NdTaO4 in C2/c (at 300 K) was studied in r2SCAN, where its lattice thermal conductivity equals 4.5 W/(m K), its isotopically pure lattice thermal conductivity equals 4.5 W/(m K), its lattice thermal conductivity in 100 nm grains equals 3.3 W/(m K), its lattice thermal diffusivity equals 1.9 mm²/s, its isochoric heat capacity equals 2.40 MJ/(m³ K) and its heat capacity weighted anharmonic linewidth percent of frequency equals 2.6.

ScTaSi2O8 in I-4m2 (at 300 K) was studied in r2SCAN, where its lattice thermal conductivity equals 15 W/(m K), its isotopically pure lattice thermal conductivity equals 16 W/(m K), its lattice thermal conductivity in 100 nm grains equals 9.3 W/(m K), its lattice thermal diffusivity equals 5.9 mm²/s, its isochoric heat capacity equals 2.63 MJ/(m³ K) and its heat capacity weighted anharmonic linewidth percent of frequency equals 1.0.

Within r2SCAN, NiCN<sub>2</sub> in P6<sub>3</sub>/mmc (calculated at 300 K) is found to have a lattice thermal conductivity of 17 W/(m K), an isotopically pure lattice thermal conductivity of 17 W/(m K), a lattice thermal conductivity in 100 nm grains of 11 W/(m K), a lattice thermal diffusivity of 6.1 mm²/s, an isochoric heat capacity of 2.79 MJ/(m³ K) and a heat capacity weighted anharmonic linewidth percent of frequency of 1.7.

Within r²SCAN+rVV10, Ca<sub>2</sub>MgSb<sub>2</sub> in Cmc2<sub>1</sub> (calculated at 600 K) is found to have a lattice thermal conductivity (a) of 1.2 W/(m K), a lattice thermal conductivity (b) of 0.75 W/(m K) and a lattice thermal conductivity (c) of 0.74 W/(m K).

CrMoF<sub>6</sub> in R-3 (calculated at 300 K) was studied in r²SCAN+U, where its lattice thermal conductivity (a) equals 9.8 W/(m K), its lattice thermal conductivity (b) equals 9.8 W/(m K) and its lattice thermal conductivity (c) equals 14 W/(m K).

Within r²SCAN+rVV10, BaSiP<sub>2</sub> in C2/c (calculated at 300 K) is found to have a lattice thermal conductivity (a) of 1.3 W/(m K), a lattice thermal conductivity (b) of 1.3 W/(m K) and a lattice thermal conductivity (c) of 0.69 W/(m K).

LuTiO<sub>3</sub>Cl in C2/m (calculated at 300 K) was studied in r2SCAN, where its lattice thermal conductivity equals 3.8 W/(m K), its isotopically pure lattice thermal conductivity equals 3.8 W/(m K), its lattice thermal conductivity in 100 nm grains equals 2.8 W/(m K), its lattice thermal diffusivity equals 1.7 mm²/s, its isochoric heat capacity equals 2.28 MJ/(m³ K) and its heat capacity weighted anharmonic linewidth percent of frequency equals 2.7.

Within r2SCAN, Sr<sub>6</sub>ZrO<sub>8</sub> in Fm-3m (calculated at 600 K) is found to have a lattice thermal conductivity of 2.5 W/(m K), an isotopically pure lattice thermal conductivity of 2.5 W/(m K), a lattice thermal conductivity in 100 nm grains of 1.9 W/(m K), a lattice thermal diffusivity of 1.1 mm²/s, an isochoric heat capacity of 2.29 MJ/(m³ K) and a heat capacity weighted anharmonic linewidth percent of frequency of 6.6.

Within r2SCAN, Ca<sub>3</sub>Ga<sub>2</sub>Sn<sub>2</sub>SiO<sub>12</sub> in I4<sub>1</sub>/acd (calculated at 300 K) is found to have a lattice thermal conductivity of 6.1 W/(m K), an isotopically pure lattice thermal conductivity of 6.1 W/(m K), a lattice thermal conductivity in 100 nm grains of 3.8 W/(m K), a lattice thermal diffusivity of 2.4 mm²/s, an isochoric heat capacity of 2.53 MJ/(m³ K) and a heat capacity weighted anharmonic linewidth percent of frequency of 1.2.

Within r2SCAN, Y2HfO5 in Pnma (at 600 K) is found to have a lattice thermal conductivity of 3.2 W/(m K), an isotopically pure lattice thermal conductivity of 3.2 W/(m K), a lattice thermal conductivity in 100 nm grains of 2.5 W/(m K), a lattice thermal diffusivity of 1.2 mm²/s, an isochoric heat capacity of 2.73 MJ/(m³ K) and a heat capacity weighted anharmonic linewidth percent of frequency of 5.3.

Within r2SCAN, PdPtS<sub>2</sub> in Pmna (calculated at 600 K) is found to have a lattice thermal conductivity (a) of 16 W/(m K), a lattice thermal conductivity (b) of 17 W/(m K) and a lattice thermal conductivity (c) of 18 W/(m K).

ZnMnSnO<sub>4</sub> in P4<sub>1</sub>22 (calculated at 300 K) was studied in r²SCAN+U, where its lattice thermal conductivity (a) equals 6.1 W/(m K), its lattice thermal conductivity (b) equals 6.1 W/(m K) and its lattice thermal conductivity (c) equals 6.8 W/(m K).

Within r2SCAN, BaGa2SiS6 in P1 (at 600 K) is found to have a lattice thermal conductivity of 0.61 W/(m K), an isotopically pure lattice thermal conductivity of 0.61 W/(m K), a lattice thermal conductivity in 100 nm grains of 0.55 W/(m K), a lattice thermal diffusivity of 0.35 mm²/s, an isochoric heat capacity of 1.72 MJ/(m³ K) and a heat capacity weighted anharmonic linewidth percent of frequency of 5.0.

WOBr<sub>4</sub> in I4 (calculated at 600 K) was studied in r²SCAN+rVV10, where its lattice thermal conductivity (a) equals 0.42 W/(m K), its lattice thermal conductivity (b) equals 0.42 W/(m K) and its lattice thermal conductivity (c) equals 3.0 W/(m K).

Within r2SCAN, Zn5Se4S in P3m1 (at 300 K) is found to have a lattice thermal conductivity (a) of 14 W/(m K), a lattice thermal conductivity (b) of 14 W/(m K) and a lattice thermal conductivity (c) of 11 W/(m K).

Within r²SCAN+U, Mg<sub>2</sub>Mn<sub>3</sub>O<sub>8</sub> in C2/m (calculated at 300 K) is found to have a lattice thermal conductivity (a) of 13 W/(m K), a lattice thermal conductivity (b) of 19 W/(m K) and a lattice thermal conductivity (c) of 23 W/(m K).